Relaxed structures from a DFT study of Ta(CH3O)3 adsorbed on Al-terminated Al3Ta(110) precovered with 10.8 O per nm²

They can include metastable forms and reference structures, such as a clean host or a free molecule. Learned potentials proposed many of the starting structures, and made any amorphous part.

A slab (Al66C3H9O18Ta19), relaxed in rev-vdW-DF2 with the first 48 atoms held:
115
Lattice="10.8783 0 0 -2.7196 12.8247 0 0 0 27.5" pbc="T T F"
Al 1.36 2.138 6
Al 4.079 2.138 6
Al 6.799 2.138 6
Al 9.518 2.138 6
Al -1.36 6.412 6
Al 1.36 6.412 6
Al 4.079 6.412 6
Al 6.799 6.412 6
Al -1.36 10.687 6
Al 1.36 10.687 6
Al 4.079 10.687 6
Al 6.799 10.687 6
Al 0 0 7.36
Ta 2.72 0 7.36
Al 5.439 0 7.36
Ta 8.159 0 7.36
Ta 0 4.275 7.36
Al 2.72 4.275 7.36
Ta 5.439 4.275 7.36
Al 8.159 4.275 7.36
Al 0 8.55 7.36
Ta 2.72 8.55 7.36
Al 5.439 8.55 7.36
Ta 8.159 8.55 7.36
Al 1.36 2.138 8.72
Al 4.079 2.138 8.72
Al 6.799 2.138 8.72
Al 9.518 2.138 8.72
Al -1.36 6.412 8.72
Al 1.36 6.412 8.72
Al 4.079 6.412 8.72
Al 6.799 6.412 8.72
Al -1.36 10.687 8.72
Al 1.36 10.687 8.72
Al 4.079 10.687 8.72
Al 6.799 10.687 8.72
Ta 0 0 10.079
Al 2.72 0 10.079
Ta 5.439 0 10.079
Al 8.159 0 10.079
Al 0 4.275 10.079
Ta 2.72 4.275 10.079
Al 5.439 4.275 10.079
Ta 8.159 4.275 10.079
Ta 0 8.55 10.079
Al 2.72 8.55 10.079
Ta 5.439 8.55 10.079
Al 8.159 8.55 10.079
Al 4.067 6.395 11.346
Al 1.34 6.374 11.444
Al 9.501 6.411 11.448
Al 6.834 10.69 11.42
Al 6.817 2.1 11.537
Al 1.362 2.169 11.517
Al 9.529 2.157 11.46
Al -1.342 10.689 11.456
Al 1.358 10.68 11.508
Al 4.077 10.699 11.473
Al 4.076 2.132 11.553
Al 6.79 6.423 11.554
Ta 8.216 8.582 12.637
Al 5.373 8.523 12.737
Al 0.034 0 12.811
Al 8.136 4.246 12.782
Ta -0.071 4.332 12.809
Ta 5.453 4.293 12.767
Ta 2.711 8.476 12.796
Ta 5.574 12.714 12.753
Al -0.001 8.484 12.866
Ta -0.06 12.78 12.914
Al 2.71 4.345 13.023
Al 2.798 12.689 13.268
Al 4.11 6.403 13.947
Al 9.486 2.124 14.176
Al 1.408 6.382 14.218
Al 1.519 2.135 14.271
Al 9.108 6.516 14.282
O 6.459 8.869 14.265
Al 6.757 2.435 14.447
Al -1.45 10.336 14.38
Al 4.073 10.372 14.441
Al 6.936 10.68 14.35
O 5.519 1.159 14.538
Al 4.12 2.267 14.506
O -0.215 5.737 14.539
O 0.037 11.224 14.489
O 5.418 11.564 14.493
O 2.739 3.404 14.611
Al 1.449 10.185 14.624
O 2.696 11.456 14.624
O 2.826 0.948 14.713
O 5.407 3.614 14.723
O 0.052 2.908 14.766
Al 6.494 7.223 15.052
O 8.179 2.003 15.288
O 8.194 10.768 15.511
O 7.965 6.585 15.602
O 4.833 6.924 15.561
O 1.985 6.359 15.991
Ta 3.052 8.116 16.116
O 1.607 9.276 16.191
O 4.378 9.711 16.162
H 0.759 4.825 16.66
C 1.628 5.395 17.012
H 2.481 4.719 17.166
H 5.428 11.209 17.154
C 4.506 10.627 17.281
H 3.638 11.303 17.305
H 1.39 5.933 17.939
O 3.506 7.688 17.904
H 4.964 6.215 18.046
H 4.547 10.04 18.207
C 4.405 6.918 18.684
H 5.115 7.588 19.194
H 3.839 6.359 19.444

A slab (Al66C3H9O18Ta19), relaxed in rev-vdW-DF2 with the first 48 atoms held:
115
Lattice="10.8783 0 0 -2.7196 12.8247 0 0 0 27.5" pbc="T T F"
Al 1.36 2.138 6
Al 4.079 2.138 6
Al 6.799 2.138 6
Al 9.518 2.138 6
Al -1.36 6.412 6
Al 1.36 6.412 6
Al 4.079 6.412 6
Al 6.799 6.412 6
Al -1.36 10.687 6
Al 1.36 10.687 6
Al 4.079 10.687 6
Al 6.799 10.687 6
Al 0 0 7.36
Ta 2.72 0 7.36
Al 5.439 0 7.36
Ta 8.159 0 7.36
Ta 0 4.275 7.36
Al 2.72 4.275 7.36
Ta 5.439 4.275 7.36
Al 8.159 4.275 7.36
Al 0 8.55 7.36
Ta 2.72 8.55 7.36
Al 5.439 8.55 7.36
Ta 8.159 8.55 7.36
Al 1.36 2.138 8.72
Al 4.079 2.138 8.72
Al 6.799 2.138 8.72
Al 9.518 2.138 8.72
Al -1.36 6.412 8.72
Al 1.36 6.412 8.72
Al 4.079 6.412 8.72
Al 6.799 6.412 8.72
Al -1.36 10.687 8.72
Al 1.36 10.687 8.72
Al 4.079 10.687 8.72
Al 6.799 10.687 8.72
Ta 0 0 10.079
Al 2.72 0 10.079
Ta 5.439 0 10.079
Al 8.159 0 10.079
Al 0 4.275 10.079
Ta 2.72 4.275 10.079
Al 5.439 4.275 10.079
Ta 8.159 4.275 10.079
Ta 0 8.55 10.079
Al 2.72 8.55 10.079
Ta 5.439 8.55 10.079
Al 8.159 8.55 10.079
Al 6.809 2.121 11.425
Al 1.361 6.424 11.36
Al 1.358 10.672 11.437
Al 4.071 10.687 11.429
Al 9.502 2.106 11.474
Al 1.337 2.151 11.492
Al 4.087 2.153 11.479
Al 4.071 6.423 11.477
Al 9.514 6.4 11.499
Al 6.799 10.725 11.533
Al 6.782 6.401 11.598
Al -1.355 10.71 11.585
Ta 2.802 0.02 12.595
Ta 5.367 4.223 12.718
Ta 0.052 4.305 12.715
Al 5.391 0.026 12.838
Ta 8.048 0.064 12.838
Al -0.014 8.502 12.781
Ta 2.697 8.55 12.85
Al 0.086 0.165 12.942
Al 5.464 8.577 12.871
Ta 8.184 8.608 12.924
Al 2.74 3.821 13.269
Al 7.952 4.518 13.422
O 9.352 3.491 13.746
Al 1.505 6.208 13.878
Al 0.945 10.681 14.138
Al 3.973 10.717 14.058
O 6.534 3.571 14.168
Al 4.228 6.335 14.214
Al -1.205 6.557 14.431
Al 7.061 10.726 14.429
Al 9.606 1.924 14.545
Al 6.464 1.815 14.592
O 0.119 5.393 14.629
O 8.091 12.198 14.645
O 2.721 7.134 14.707
O 2.5 10.048 14.728
O 8.062 1.17 14.784
O 8.182 5.65 14.797
O 5.446 11.287 14.756
Al 3.647 1.274 14.89
O 2.677 2.933 14.925
Al 7.012 7.036 14.935
Al -1.027 12.185 14.95
O 5.455 6.481 15.391
Ta -1.864 9.089 15.547
O -0.447 10.505 15.463
O 5.176 1.476 15.652
Al 1.353 2.122 15.713
O -0.294 2.285 15.927
O -0.536 7.616 15.853
O 2.24 0.659 16.096
O 7.636 10.309 16.266
O 7.73 7.725 16.509
H 1.319 7.818 16.751
C 0.336 7.383 16.981
H 0.429 6.3 17.132
H 6.171 11.312 17.31
H 6.069 9.516 17.375
C 6.749 10.382 17.388
H 8.556 6.121 17.561
C 7.845 6.951 17.706
H 6.858 6.533 17.949
H -0.086 7.853 17.882
H 7.339 10.38 18.315
H 8.188 7.59 18.535

A slab (Al66C3H9O18Ta19), relaxed in rev-vdW-DF2 with the first 48 atoms held:
115
Lattice="10.8783 0 0 -2.7196 12.8247 0 0 0 27.5" pbc="T T F"
Al 1.36 2.138 6
Al 4.079 2.138 6
Al 6.799 2.138 6
Al 9.518 2.138 6
Al -1.36 6.412 6
Al 1.36 6.412 6
Al 4.079 6.412 6
Al 6.799 6.412 6
Al -1.36 10.687 6
Al 1.36 10.687 6
Al 4.079 10.687 6
Al 6.799 10.687 6
Al 0 0 7.36
Ta 2.72 0 7.36
Al 5.439 0 7.36
Ta 8.159 0 7.36
Ta 0 4.275 7.36
Al 2.72 4.275 7.36
Ta 5.439 4.275 7.36
Al 8.159 4.275 7.36
Al 0 8.55 7.36
Ta 2.72 8.55 7.36
Al 5.439 8.55 7.36
Ta 8.159 8.55 7.36
Al 1.36 2.138 8.72
Al 4.079 2.138 8.72
Al 6.799 2.138 8.72
Al 9.518 2.138 8.72
Al -1.36 6.412 8.72
Al 1.36 6.412 8.72
Al 4.079 6.412 8.72
Al 6.799 6.412 8.72
Al -1.36 10.687 8.72
Al 1.36 10.687 8.72
Al 4.079 10.687 8.72
Al 6.799 10.687 8.72
Ta 0 0 10.079
Al 2.72 0 10.079
Ta 5.439 0 10.079
Al 8.159 0 10.079
Al 0 4.275 10.079
Ta 2.72 4.275 10.079
Al 5.439 4.275 10.079
Ta 8.159 4.275 10.079
Ta 0 8.55 10.079
Al 2.72 8.55 10.079
Ta 5.439 8.55 10.079
Al 8.159 8.55 10.079
Al 6.803 2.137 11.436
Al 1.375 6.443 11.374
Al 4.074 6.439 11.389
Al 1.373 10.671 11.367
Al 4.084 10.695 11.399
Al 9.503 2.12 11.477
Al 4.106 2.15 11.523
Al -1.345 6.415 11.491
Al 6.786 6.421 11.518
Al -1.35 10.681 11.497
Al 6.793 10.702 11.506
Al 1.339 2.106 11.556
Ta 0.117 4.329 12.7
Ta 5.38 4.356 12.747
Ta 0.083 12.761 12.729
Ta 8.083 0.037 12.812
Al 5.432 0.073 12.818
Ta 2.717 8.588 12.832
Al 5.456 8.551 12.846
Al 0.009 0.023 12.92
Al -0.022 8.52 12.864
Al 2.755 4.105 13.026
Ta 8.15 8.575 12.969
Al 8.108 4.354 13.149
O 9.479 3.356 13.668
O 6.738 3.433 13.911
Al 1.424 6.33 13.938
Al 4.082 6.421 13.989
Al 1.284 10.715 13.982
Al 4.019 10.728 13.987
Al 6.927 10.616 14.448
Al -1.24 10.868 14.37
Al -1.274 6.522 14.495
O 8.175 11.903 14.525
Al 6.625 1.812 14.593
Al 9.699 1.844 14.555
Al 1.447 1.934 14.621
O 2.855 3.083 14.586
O 0.09 5.406 14.618
O 8.199 5.463 14.573
Al 6.879 6.666 14.619
Al 3.962 1.639 14.684
O 5.456 5.623 14.683
O 5.426 11.444 14.652
O 2.71 7.142 14.791
O 2.662 9.978 14.787
O 2.557 0.562 14.857
O 8.172 1.135 14.864
O 5.329 1.686 15.697
O 0.103 2.075 15.661
Ta 8.479 8.769 15.793
O -1.058 10.064 15.994
O -1.093 7.266 16.207
O 7.06 10.087 16.29
O 7.066 7.3 16.354
H 0.831 8.018 16.569
C 0.102 7.328 17.02
H 0.523 6.317 17.088
H 6.238 11.815 17.079
H 6.188 5.688 17.325
C 7.06 11.122 17.301
H 8.02 11.657 17.283
C 6.969 6.441 17.501
H 7.933 5.933 17.67
H -0.17 7.689 18.021
H 6.901 10.651 18.281
H 6.705 7.044 18.382

A slab (Al66C3H9O18Ta19), relaxed in rev-vdW-DF2 with the first 48 atoms held:
115
Lattice="10.8783 0 0 -2.7196 12.8247 0 0 0 27.5" pbc="T T F"
Al 1.36 2.138 6
Al 4.079 2.138 6
Al 6.799 2.138 6
Al 9.518 2.138 6
Al -1.36 6.412 6
Al 1.36 6.412 6
Al 4.079 6.412 6
Al 6.799 6.412 6
Al -1.36 10.687 6
Al 1.36 10.687 6
Al 4.079 10.687 6
Al 6.799 10.687 6
Al 0 0 7.36
Ta 2.72 0 7.36
Al 5.439 0 7.36
Ta 8.159 0 7.36
Ta 0 4.275 7.36
Al 2.72 4.275 7.36
Ta 5.439 4.275 7.36
Al 8.159 4.275 7.36
Al 0 8.55 7.36
Ta 2.72 8.55 7.36
Al 5.439 8.55 7.36
Ta 8.159 8.55 7.36
Al 1.36 2.138 8.72
Al 4.079 2.138 8.72
Al 6.799 2.138 8.72
Al 9.518 2.138 8.72
Al -1.36 6.412 8.72
Al 1.36 6.412 8.72
Al 4.079 6.412 8.72
Al 6.799 6.412 8.72
Al -1.36 10.687 8.72
Al 1.36 10.687 8.72
Al 4.079 10.687 8.72
Al 6.799 10.687 8.72
Ta 0 0 10.079
Al 2.72 0 10.079
Ta 5.439 0 10.079
Al 8.159 0 10.079
Al 0 4.275 10.079
Ta 2.72 4.275 10.079
Al 5.439 4.275 10.079
Ta 8.159 4.275 10.079
Ta 0 8.55 10.079
Al 2.72 8.55 10.079
Ta 5.439 8.55 10.079
Al 8.159 8.55 10.079
Al 1.346 6.396 11.333
Al -1.357 10.695 11.306
Al 6.78 10.71 11.429
Al 1.34 2.147 11.513
Al 6.829 2.13 11.476
Al 9.523 2.119 11.477
Al 4.102 2.181 11.495
Al -1.349 6.383 11.521
Al 4.062 6.418 11.481
Al 6.797 6.443 11.544
Al 4.037 10.693 11.475
Al 1.36 10.682 11.577
Ta -0.018 12.812 12.627
Ta 2.66 8.503 12.697
Al 0.027 -0.001 12.819
Ta 0.092 4.291 12.764
Ta 5.391 4.38 12.84
Al 0.052 8.473 12.789
Al 5.346 0.16 12.874
Ta 8.271 8.694 12.923
Ta 5.426 12.798 12.856
Al 5.457 8.658 12.958
Al 2.755 3.829 13.295
Al 8.271 4.443 13.364
O 6.921 3.378 13.77
Al -1.116 10.778 13.808
Al 1.538 6.246 13.884
O 9.625 3.442 14.042
Al 4.235 6.455 14.224
Al 6.834 10.785 14.193
Al 3.493 10.579 14.339
Al 9.739 1.754 14.546
Al -1.225 6.696 14.511
O 5.145 11.177 14.495
Al 6.7 1.817 14.572
O 0.122 5.572 14.647
O 5.345 7.838 14.558
O 2.691 2.662 14.75
O 5.572 5.375 14.701
O 8.224 5.649 14.714
O 2.736 7.247 14.678
Al 6.823 6.792 14.784
O 8.202 1.018 14.858
Al 1.607 1.159 14.974
Al 4.054 1.555 15.12
Al 0.733 11.622 15.303
O 2.326 11.01 15.545
Ta 8.651 9.117 15.635
O -0.694 10.437 15.619
O 0.083 1.423 15.696
O 5.539 1.977 15.809
O 2.971 0.393 16.003
O 7.375 10.64 15.975
O -0.91 7.648 16.109
O 7.324 7.671 16.381
H 1.041 8.343 16.413
C 0.293 7.704 16.906
H 0.681 6.683 17.012
H 5.923 11.674 17.022
C 6.991 11.439 17.119
H 7.579 12.368 17.112
H 8.173 6.13 17.512
C 7.495 6.989 17.637
H 0.045 8.114 17.895
H 6.513 6.636 17.984
H 7.176 10.863 18.036
H 7.912 7.677 18.388

A slab (Al66C3H9O18Ta19), relaxed in rev-vdW-DF2 with the first 48 atoms held:
115
Lattice="10.8783 0 0 -2.7196 12.8247 0 0 0 27.5" pbc="T T F"
Al 1.36 2.138 6
Al 4.079 2.138 6
Al 6.799 2.138 6
Al 9.518 2.138 6
Al -1.36 6.412 6
Al 1.36 6.412 6
Al 4.079 6.412 6
Al 6.799 6.412 6
Al -1.36 10.687 6
Al 1.36 10.687 6
Al 4.079 10.687 6
Al 6.799 10.687 6
Al 0 0 7.36
Ta 2.72 0 7.36
Al 5.439 0 7.36
Ta 8.159 0 7.36
Ta 0 4.275 7.36
Al 2.72 4.275 7.36
Ta 5.439 4.275 7.36
Al 8.159 4.275 7.36
Al 0 8.55 7.36
Ta 2.72 8.55 7.36
Al 5.439 8.55 7.36
Ta 8.159 8.55 7.36
Al 1.36 2.138 8.72
Al 4.079 2.138 8.72
Al 6.799 2.138 8.72
Al 9.518 2.138 8.72
Al -1.36 6.412 8.72
Al 1.36 6.412 8.72
Al 4.079 6.412 8.72
Al 6.799 6.412 8.72
Al -1.36 10.687 8.72
Al 1.36 10.687 8.72
Al 4.079 10.687 8.72
Al 6.799 10.687 8.72
Ta 0 0 10.079
Al 2.72 0 10.079
Ta 5.439 0 10.079
Al 8.159 0 10.079
Al 0 4.275 10.079
Ta 2.72 4.275 10.079
Al 5.439 4.275 10.079
Ta 8.159 4.275 10.079
Ta 0 8.55 10.079
Al 2.72 8.55 10.079
Ta 5.439 8.55 10.079
Al 8.159 8.55 10.079
Al 4.091 2.128 11.422
Al 6.8 2.131 11.424
Al 1.345 2.158 11.449
Al 1.379 6.43 11.403
Al 4.07 10.692 11.421
Al 9.532 2.139 11.477
Al 6.81 6.416 11.548
Al 9.519 6.397 11.488
Al -1.338 10.708 11.521
Al 1.374 10.682 11.472
Al 6.774 10.683 11.512
Al 4.073 6.42 11.555
Ta 5.441 4.191 12.718
Ta 0.036 4.279 12.74
Ta 2.789 0.101 12.772
Ta 8.106 0.106 12.832
Al 2.73 4.311 12.789
Ta 2.711 8.62 12.816
Ta 8.203 8.613 12.797
Al 5.427 0.051 12.869
Al 10.833 0.078 12.896
Al 8.181 4.207 12.882
Al 0.008 8.561 12.863
Al 5.449 8.436 13.06
Al 1.417 6.441 13.98
Al 4.204 10.672 14.031
Al 6.619 2.209 14.241
Al 9.482 6.392 14.24
Al 6.969 10.759 14.234
Al 3.991 2.314 14.318
Al 1.293 10.835 14.284
O 2.485 1.273 14.372
Al 9.728 2.301 14.402
Al 6.659 6.072 14.354
O -2.482 11.91 14.41
Al -1.36 10.506 14.535
O 8.167 1.485 14.636
O 5.584 7.503 14.703
O 8.089 9.418 14.731
O 2.758 9.978 14.709
O 0.097 5.669 14.819
O 2.77 7.202 14.762
Al 1.456 2.759 14.881
O 5.517 11.425 14.898
O 5.218 5.002 14.984
O 8.118 6.116 15.258
Al 4.244 6.524 15.295
O 0.053 10.643 15.471
O 5.352 2.266 15.6
O 3.032 3.367 15.646
O 0.016 2.257 15.692
Ta 4.7 3.827 16.706
O 3.995 5.827 16.959
H 8.327 4.648 17.101
H 8.11 2.87 17.311
O 6.4 4.016 17.448
H 2.011 5.702 17.618
C 7.792 3.866 17.66
H 2.784 7.31 17.776
H 1.884 2.548 17.912
C 2.944 6.228 17.871
O 3.829 3.205 18.252
C 2.599 2.697 18.738
H 8.002 3.954 18.736
H 3.253 5.982 18.894
H 2.785 1.736 19.237
H 2.174 3.402 19.469

A slab (Al66O15Ta18), relaxed in rev-vdW-DF2 with the first 48 atoms held:
99
Lattice="10.8783 0 0 -2.7196 12.8247 0 0 0 27.5" pbc="T T F"
Al 1.36 2.138 6
Al 4.079 2.138 6
Al 6.799 2.138 6
Al 9.518 2.138 6
Al -1.36 6.412 6
Al 1.36 6.412 6
Al 4.079 6.412 6
Al 6.799 6.412 6
Al -1.36 10.687 6
Al 1.36 10.687 6
Al 4.079 10.687 6
Al 6.799 10.687 6
Al 0 0 7.36
Ta 2.72 0 7.36
Al 5.439 0 7.36
Ta 8.159 0 7.36
Ta 0 4.275 7.36
Al 2.72 4.275 7.36
Ta 5.439 4.275 7.36
Al 8.159 4.275 7.36
Al 0 8.55 7.36
Ta 2.72 8.55 7.36
Al 5.439 8.55 7.36
Ta 8.159 8.55 7.36
Al 1.36 2.138 8.72
Al 4.079 2.138 8.72
Al 6.799 2.138 8.72
Al 9.518 2.138 8.72
Al -1.36 6.412 8.72
Al 1.36 6.412 8.72
Al 4.079 6.412 8.72
Al 6.799 6.412 8.72
Al -1.36 10.687 8.72
Al 1.36 10.687 8.72
Al 4.079 10.687 8.72
Al 6.799 10.687 8.72
Ta 0 0 10.079
Al 2.72 0 10.079
Ta 5.439 0 10.079
Al 8.159 0 10.079
Al 0 4.275 10.079
Ta 2.72 4.275 10.079
Al 5.439 4.275 10.079
Ta 8.159 4.275 10.079
Ta 0 8.55 10.079
Al 2.72 8.55 10.079
Ta 5.439 8.55 10.079
Al 8.159 8.55 10.079
Al 6.816 2.116 11.449
Al 1.356 6.437 11.391
Al 4.088 10.699 11.412
Al 1.321 2.146 11.549
Al 9.517 2.099 11.465
Al 4.067 2.155 11.516
Al 4.066 6.415 11.473
Al 9.511 6.408 11.472
Al -1.363 10.71 11.524
Al 1.368 10.675 11.469
Al 6.808 10.737 11.499
Al 6.788 6.365 11.574
Ta 0.069 12.819 12.611
Ta 8.138 8.567 12.683
Ta 5.369 4.226 12.752
Ta -0.005 4.341 12.757
Ta 2.73 8.564 12.834
Al 5.445 8.574 12.766
Al -0.025 8.672 12.818
Ta 8.127 0.06 12.876
Al 2.694 12.823 12.864
Al 0.13 0.056 13.166
Al 2.688 3.882 13.336
Al 7.943 4.607 13.583
O 9.37 3.598 13.889
Al 1.406 6.318 13.955
Al 4.163 10.693 14.035
O 6.538 3.609 14.224
Al 4.222 6.339 14.257
Al -1.396 6.86 14.33
Al 1.162 10.688 14.293
Al 7.24 10.475 14.365
Al 6.486 1.834 14.6
Al 9.623 1.949 14.567
Al 6.91 7.187 14.631
O 2.73 7.186 14.657
O 2.723 9.96 14.656
O 5.668 11.21 14.697
O 8.079 1.183 14.795
O -0.051 5.827 14.754
Al 3.643 1.252 14.923
O 2.663 2.897 14.922
O 8.095 5.843 14.878
O 8.255 11.849 14.861
Al -0.912 12.04 15.235
O 5.449 6.743 15.388
O 5.191 1.466 15.627
O 0.025 10.645 15.584
Al 1.377 2.111 15.805
O -0.273 2.26 15.953
O 2.297 0.68 16.18
